Simulation summary

## oxygen vacancy with incorporated selenium near the interface between amorphous Al$_{2}$O$_{3}$ and the amorphous InGaZnO$_{4}$ beneath it, 0.2 Å into the amorphous InGaZnO4 from interface 1
TASK results
remark: one site in one model; a metastable level in HSE06; the glass itself may hold the carrier; the passivant doesn't stay bonded at the defect; includes a wider rearrangement of the stack; its depth differs with its charge; the same calculation in HSE06 missed its lab check
trap energy E$_{T}$ − E$_{V}$ for the +5/+4 transition, with respect to the a-InGaZnO$_{4}$ valence band: 0.29 eV

## interstitial O atom in the vicinity of the a-SiO$_{2}$/a-InGaZnO$_{4}$ interface, 5.7 Å into the amorphous InGaZnO4 from interface 1, bonded to 1 In + 1 O + 1 Zn at charge +2, bonded to 2 Ga + 1 In + 1 Zn at charge -2
HISS results
remark: one site in one model; a metastable level in HSE06; the defect moves or rebonds away from this site; its depth differs with its charge; the same calculation in HSE06 missed its lab check
trap energy E$_{T}$ − E$_{V}$ for the +1/0 transition, with respect to the a-InGaZnO$_{4}$ valence band: 1.57 eV